Simulation summary

formula  space group  theory  result
AcZnSbO₅  No. 15  r2SCAN  average Bader charge of Zn 1.30 e; average Bader charge of Ac 2.36 e; average Bader charge of Sb 3.08 e; average Bader charge of O -1.35 e
FeRu₂Rh₉  No. 123  r2SCAN  average Bader charge of Fe 0.76 e; average Bader charge of Ru 0.22 e; average Bader charge of Rh -0.13 e
Cs₂Li₂GeS₄  No. 2  r²SCAN+rVV10  average Bader charge of Cs 0.81 e; average Bader charge of Li 0.88 e; average Bader charge of Ge 1.42 e; average Bader charge of S -1.20 e
Pd₃PtBi₄  No. 8  r2SCAN  average Bader charge of Pd -0.40 e; average Bader charge of Pt -0.75 e; average Bader charge of Bi 0.49 e
MgSiP₂ (magnesium silicon phosphide)  No. 33  r2SCAN  average Bader charge of Mg 1.62 e; average Bader charge of Si 2.14 e; average Bader charge of P -1.88 e
Cs₂RbNpO₅  No. 71  r2SCAN  average Bader charge of Cs 0.85 e; average Bader charge of Rb 0.88 e; average Bader charge of Np 2.89 e; average Bader charge of O -1.09 e
ErCo₂Si₂  No. 139  r2SCAN  average Bader charge of Er 1.65 e; average Bader charge of Co -0.66 e; average Bader charge of Si -0.16 e
C₁₆H₁₆CuN₂O₅  No. 2  r²SCAN+rVV10  average Bader charge of N -1.32 e; average Bader charge of H 0.15 e; average Bader charge of Cu 1.20 e; average Bader charge of C 0.33 e; average Bader charge of O -1.24 e
Ba₂LaReO₆  No. 225  r2SCAN  average Bader charge of Ba 1.59 e; average Bader charge of La 2.04 e; average Bader charge of Re 2.59 e; average Bader charge of O -1.30 e
La₃Sc  No. 12  r2SCAN  average Bader charge of La -0.02 e; average Bader charge of Sc 0.07 e
AgMn3(CO3)4  R32  r²SCAN+U  average Bader charge of Ag 0.79 e; average Bader charge of Mn 1.72 e; average Bader charge of C 2.39 e; average Bader charge of O -1.29 e
Sr₂As₃  No. 52  r²SCAN+rVV10  average Bader charge of Sr 1.40 e; average Bader charge of As -0.94 e